| crystal | symmetry | case | functional | remark | result |
|---|---|---|---|---|---|
| amorphous In-Zn oxide (In:Zn = 1:1) | - | O atom (bonded to 1 In and 3 Zn at 1.97 to 2.11 Å), defect-free, quenched sample 6 | r2SCAN with semicore states | such values missed their lab check; a learned potential made the glass; the sign means little, as η is near 1 | quadrupole coupling C_Q of ¹⁷O 2.35 MHz |
| amorphous Al2O3 on amorphous InGa3Zn2O8 | - | added O atom (bonded to 1 Ga at 1.90 Å, 1 Zn at 2.04 Å and 2 In at 2.25 to 2.29 Å; 6.5 Å into the amorphous InGa3Zn2O8 from the interface) at interstitial O (charge -2; 6.5 Å into the amorphous InGa3Zn2O8 from the interface) in a stack | r2SCAN ΔSCF on HSE06 geometries | atoms' shifts narrowly missed their lab check; one small model of the interface; includes a wider rearrangement of the stack; atoms move off their sites | core-level O 1s binding-energy shift (relative to the mean line inside the amorphous InGa3Zn2O8 without the defect) -0.34 eV |
| rearranged form of bare monoclinic HfO2(001), then modified (added HCl: 0.9 per nm²) | - | recoil ejection of HfCl from the surface, Hf at z_top − 1.97 Å (z_top = highest atom), HfCl kicked as one unit along the outward normal with its shared ligands, bonded to the surface via 5 Hf-O and 1 Cl-Hf, A = 1.06 nm², T = 0 K, 18.75 eV recoil, single trajectory, fragment = kicked atoms + ligands that went with them − any that came off | r2SCAN molecular dynamics | - | magnetic moment within the departing fragment's atomic spheres (at 13.3 fs) 0.00 μB; magnetic moment within the departing fragment's atomic spheres (at 26.8 fs) 0.00 μB; magnetic moment within the departing fragment's atomic spheres (at 40.3 fs) 0.00 μB; magnetic moment within the departing fragment's atomic spheres (at 55.3 fs) 0.00 μB; magnetic moment within the departing fragment's atomic spheres (at 71.8 fs) 0.00 μB; magnetic moment within the departing fragment's atomic spheres (at 91.3 fs) 0.00 μB |
| α-Ga2O3 | R-3c | interstitial Mn | r2SCAN with HSE06 band edges | a lower state may be missing; a further charge may be stable | highest stable charge 4 e; lowest stable charge 0.00 e |
| amorphous oxide of Ga and Zn in the atomic ratio 5:1 | - | O atom (bonded to 2 Ga and 1 Zn; 2.66 Å from the defect) at an O vacancy holding one H (charge -1; as H on metal; the missing O was bonded to 2 Ga and 1 Zn; nearest metals Ga at 1.6 Å, Ga at 1.6 Å, Zn at 2.3 Å, Ga at 2.9 Å and Ga at 3.1 Å) | HSE06 on r2SCAN geometries | such values missed their lab check; a learned potential made the glass; metals trap two of the electrons | quadrupole coupling C_Q of ¹⁷O 5.90 MHz |
| a single Mo adatom at a B step (with a triangular microfacet) of Re(0001) | - | - | transition-state theory on RPBE with r2SCAN+rVV10's prefactor | the same calculation in r2SCAN+rVV10 missed its lab check on barriers | rate per path of hopping along the step's foot (25 °C) 5.1e+07 s⁻¹; rate per path of hopping along the step's foot (100 °C) 4.4e+08 s⁻¹; rate per path of hopping along the step's foot (250 °C) 5e+09 s⁻¹; rate per path of hopping along the step's foot (400 °C) 1.9e+10 s⁻¹ |
| pristine TiN(100) | - | B atom (in B2H5; bonded to 3 H and B, and to Ti of the surface) of the adsorbed product of the step B2H6 → H* + B2H5* (B2H6 dissociates at its B-H bond), adsorbed at an areal density of 0.86/nm² | RPBE ΔSCF on r2SCAN+rVV10 geometries | its lab check passed, but had no case like this; the product may have lower forms | core-level B 1s binding energy (from the Fermi level, calibrated to one measured line) 189.73 eV |
| AlN(0001) surface with three F atoms per four surface Al atoms | - | O atom (bonded to C) of intact adsorbed CO, adsorbed at an areal density of 1.00/nm² | r2SCAN ΔSCF on r2SCAN+rVV10 geometries | not checked against measurements; the slab has an unscreened polarization field; a bond of the surface opens | initial-state part of the O 1s shift (relative to O bonded to C in gaseous CO) 1.50 eV |
| low-density a-InGaZnO4 model with ρ = 5.24 g·cm⁻³ | - | In atom (neighbours O at 2.06, 2.10, 2.15 and 2.16 Å; nearest metal Zn at 2.91 Å; 1.86 Å from the defect) at an O vacancy with one H 3.8 Å away (charge 0; as H on metal; the missing O was bonded to 1 In and 2 Zn; the metals nearest to the vacant site are Zn at 1.8 Å, In at 1.9 Å, Zn at 2.1 Å, Zn at 2.5 Å and Zn at 3.2 Å) | r²SCAN | not checked against measurements; a learned potential made the glass; this method's Ga and In couplings were 30 to 70% too small in two measured radicals; the isotropic part lacks core polarization; this form is never the stable one in HSE06 | isotropic ¹¹⁵In hyperfine coupling 944 MHz; principal ¹¹⁵In hyperfine value (smallest in size) 892 MHz; principal ¹¹⁵In hyperfine value (middle in size) 904 MHz; principal ¹¹⁵In hyperfine value (largest in size) 1036 MHz |
| Co(0001) (clean surface) | - | surface Co atom (bonded to 9 Co, and to C and O of the adsorbate; level with the adsorbate-free surface's top heavy atom; one of 3 alike) beside the adsorbed product of the step CCTBA → CO* + C11H10Co2O5* (CCTBA dissociates at its Co-C bond), adsorbed at an areal density of 1.19/nm² | r2SCAN on r2SCAN+rVV10 geometries | the product may have lower forms | Bader charge of Co (ground state) 0.18 e; Bader charge of Co (with the core hole, counting its charge) 0.05 e; local spin moment of Co (ground state) 1.81 μB; local spin moment of Co (with the core hole) 0.50 μB |
| Ga7AlAs8 | F-43m | Zr substituting for Ga (Zr_Ga), ordered alloy, 24g, As×4 at 2.46 Å on average | G0W0@r2SCAN + r2SCAN relaxation energies | spin-orbit coupling matters here, and is left out; less sure for a partly filled d or f shell; not converged with the cell's size; not checked against measurements | transition level above valence band (+1/0) 1.27 eV |
| H elimination from adsorbed SiH4 to adsorbed SiH3 on Si-terminated IrSi(011) (lattice axes b < a < c) carrying 7.6 preadsorbed Si/nm² | - | simulation cell of 1.57 nm² in the surface plane | optB88-vdW//rev-vdW-DF2 | not checked against measurements | reaction energy (each species adsorbed separately) -0.90 eV |
| ZnO (zinc(II) oxide) | - | Ni hopping between interstitial positions, path: the lowest for long-range travel within one plane, charge +2 | r²SCAN | a rival form or path lies close; the supercell may bias an open shell's anisotropy; not checked against measurements | lowest principal value of the saddle's elastic dipole less the ground state's orientation average (positive if it expands the crystal) 3.9 eV; middle principal value of the saddle's elastic dipole less the ground state's orientation average (positive if it expands the crystal) 6.0 eV; highest principal value of the saddle's elastic dipole less the ground state's orientation average (positive if it expands the crystal) 7.1 eV |
| O_i near the SiO2/Si0.5Ge0.5(001) interface, Si0.5Ge0.5 strained to Si | - | 0.9 Å from interface 2 on the Si0.5Ge0.5 side, q = 0: bonded to 1 Ge and 1 Si, q = -2: bonded to 2 Si | HSE06 | one site in one model; its rebonding leaves an atom further out short of a bond; its depth differs with its charge | net spin moment (charge state -1) 1 μB; length of the O atom's shortest bond, to Si (charge state -1) 1.649 Å; intrinsic atomic orbital (IAO) charge of the O atom (charge state -1) -0.94 e; largest Hirshfeld spin of one atom, on Ge (charge state -1) 0.26 μB |
| the gas-phase protolysis RuF5 + HI → RuF4I + HF | - | - | transition-state theory with Eckart tunneling on PW6B95-D3(BJ)//ωB97X-D3(BJ) | the same calculation in ωB97M-V missed its lab check on rates; in ωB97M-V at 300 °C it's limited by collisions, so only an upper bound; overstated, as the saddle lies below the reactants | log10 of the rate constant in cm³ molecule⁻¹ s⁻¹ (100 °C, high-pressure limit) -9.6; log10 of the rate constant in cm³ molecule⁻¹ s⁻¹ (200 °C, high-pressure limit) -9.6; log10 of the rate constant in cm³ molecule⁻¹ s⁻¹ (300 °C, high-pressure limit) -9.6; log10 of the rate constant in cm³ molecule⁻¹ s⁻¹ (400 °C, high-pressure limit) -9.7 |
| MgZnO2 in space group Pmc2₁ with 3.12% Mo substitution on the Zn sublattice, 6.6×10²⁰ cm⁻³ | - | ordered alloy, periodic array of neutral dopants, at the undoped r2SCAN lattice, site symmetry 1, no spin-orbit coupling | r²SCAN | not checked against measurements; another form is close in energy, and other methods may prefer it | share of the conduction band edge on Mo 20 %; spin splitting of the conduction band edge (minority minus majority) 0.148 eV |